Task: estimate the r²SCAN+rVV10 result for orthorhombic CuCa$_{2}$O$_{3}$ (Immm).
Answer: formation energy per atom -2.47 eV atom⁻¹

Task: estimate the r²SCAN+rVV10 result for orthorhombic VAgK$_{2}$Se$_{4}$ (Fddd).
Answer: formation energy per atom -0.99 eV atom⁻¹

Q: What does r²SCAN+rVV10 give for monoclinic NH$_{4}$BAsO$_{4}$F (Cc)?
A: The formation energy per atom is -1.44 eV atom⁻¹.

Q: What does r²SCAN+U give for triclinic Cr$_{7}$BiBa$_{8}$F$_{40}$ (P1)?
A: The formation energy per atom is -3.56 eV atom⁻¹.

Task: estimate the r²SCAN result for triclinic Nb$_{7}$CuLi$_{24}$O$_{28}$ (P1).
Answer: formation energy per atom -2.39 eV atom⁻¹

Q: What does PBEsol give for Hf2Ag (I4/mmm)?
A: The formation energy per atom is -0.13 eV atom⁻¹.

Q: What does r²SCAN give for NaCl-type ScC?
A: The formation energy per atom is -0.25 eV atom⁻¹.

Q: What does r²SCANh give for cubic AlZn$_{26}$S$_{27}$ (F$\bar{4}$3m)?
A: The formation energy per atom is -1.00 eV atom⁻¹.

Q: What does r²SCAN give for hexagonal Hf$_{4}$GaN$_{3}$ (P6$_{3}$/mmc)?
A: The formation energy per atom is -1.56 eV atom⁻¹.

Task: estimate the r²SCAN+rVV10 result for monoclinic Ge$_{4}$SiS$_{6}$ (Cc).
Answer: formation energy per atom -0.30 eV atom⁻¹

Task: estimate the r²SCAN result for monoclinic Pt$_{3}$Ba$_{5}$ (C2/m).
Answer: formation energy per atom -0.71 eV atom⁻¹

Task: estimate the r²SCAN result for Ru2VGe (Fm-3m).
Answer: formation energy per atom -0.42 eV atom⁻¹